RuCo2NiSi8 (P4/mmm), Co-site Ga (GaCo), 1-in-4 replacement by DFT-LDA (remark: doubtful: it includes the strain energy of another functional's geometry) → energy of substitution 2.55 eV
Pb4CdTe5 (I4/m), (110)-oriented surface, film 21.2 angstroms in thickness by HSE → calculated energy band gap 1.00 eV